DFT results

According to r2SCAN+rVV10, tetragonal P42/nmc HfO2 with La substituting 3.12% of the cation sites and H substituting 1.56% of the anion sites (unstressed, disorder represented by a single Hf31LaO63H quasirandom cell) (remark: the tetragonal cell is distorted, and is tetragonal only on average; the cell is held, and may deform if free) has a mean Born effective charge of La of 4.22 e, a mean Born effective charge of Hf of 5.24 e, a mean Born effective charge of O of -2.63 e and a mean Born effective charge of H of -0.96 e. At the r2SCAN+rVV10 level, Hf0.5Zr0.5O2:La,W (6.25 and 3.12 cat%, respectively) in the monoclinic P21/c phase (unstressed, disorder represented by a single Zr15Hf14La2WO64 quasirandom cell) shows a mean Born effective charge of La of 4.33 e, a mean Born effective charge of Hf of 5.22 e, a mean Born effective charge of Zr of 5.29 e, a mean Born effective charge of W of 6.67 e and a mean Born effective charge of O of -2.62 e.